Calculated properties

Formula & Symmetry & System & Method & Remark & Result \\
\hline
polar orthorhombic (Pca21) ZrO₂ with N on 1.56% of the anion sites and H on 1.56% of the anion sites & - & shift-across path via Pbcm (O crosses the cation planes), homogeneous reversal, Zr₃₂O₆₂NH cell, zero stress & PBEsol & the same calculation in r2SCAN+rVV10 missed its lab check; real films switch at far lower fields & homogeneous-switching coercive field from the path's steepest slope, forward 14.6 MV/cm; intrinsic switching field from the maximum slope of the energy path, backward 14.7 MV/cm \\
CH₃CHCH₂(ads) → CH₃CHCH(ads) + H(ads) on Al-terminated Ni₂Al₃(101̄1) & - & - & optB88-vdW//rev-vdW-DF2 & not checked against measurements & ΔE_rxn (species adsorbed separately) 0.35 eV \\
VSi2 & P6222 & C migration by the interstitial mechanism, in the fastest direction, within the (001) plane, under 1 bar each of CH4 and H2, as if the solution stayed dilute and no compound formed & r2SCAN + harmonic transition-state theory & not checked against measurements; reaching this path from the most stable site may cost more & log10 permeability in atoms/(m·s) at 100 °C -38.4; log10 permeability in atoms/(m·s) at 400 °C -9.1; log10 permeability in atoms/(m·s) at 800 °C 4.7 \\
ScF₃(100) surface at a six-coordinate site & - & top Sc atom (originally bonded to 6 F) carrying 3 Me2amd (the surface has 3 F fewer; Me2amd = N,N'-dimethylacetamidinate), 1.62 nm² supercell & r2SCAN+rVV10 & a state may be metastable & Sc Bader charge 2.10 e; net Bader charge of all ligands -1.69 e; Δz of the Sc atom (positive outward) 1.15 Å; bond length from the Sc atom to its nearest bonded surface atom 2.04 Å; number of surface atoms still bonded to the Sc atom 3 \\